When K4NiP2S8 [P-1, triclinic] is calculated with MACE-MPA-0+D3(BJ) (machine-learned potential), the B_0 is 20 GPa.

When CuAlTe2 (copper aluminum ditelluride) [I-42d, tetragonal] (under biaxial strain of +1.5% in the (100) plane) is calculated with HSE06 (remark: without LO-TO splitting), the highest optical phonon frequency at Γ is 322 cm⁻¹.

We ran mBJ on LaYO4 [P1] and found that its directionally averaged hole effective mass (harmonic mean) is 1.780 m_0.

We ran HSE06 on NaMgPO4 (sodium magnesium phosphate) [I-4, tetragonal] (at 20 GPa) and found that its calculated min. direct gap is 8.273 eV.

We ran r2SCAN on Ta2NbAu [P4/mmm] and found that its lattice parameter a is 3.373 Å, its lattice parameter c is 6.241 Å, its theoretical density is 15.24 g/cm3, its average nearest-neighbor distance is 2.833 Å and its average distance from Ta to its 14 nearest neighbors is 3.038 Å.

We ran PET-OMat-S (machine-learned potential) on TaVSi2P2 [P4mm] and found that its mean atomic volume is 14.3 Å3/atom.

We ran PBEsol on LiSi2P3 [Imm2, orthorhombic] (remark: doubtful: differences from other cells or methods may come from unequal k-meshes, smearings or other settings; without LO-TO splitting) and found that its highest optical phonon frequency at Γ is 519 cm⁻¹.

We ran r2SCAN+D3(BJ)-ATM on NaLi2S9 [Imm2] and found that its heat of formation is -0.60 eV atom⁻¹.